Computed values

We ran GGA-PBE on Mg17La2 in P6_3/mmc and found that its density of states within about 0.4 eV of the Fermi energy is 0.467 states/eV per atom.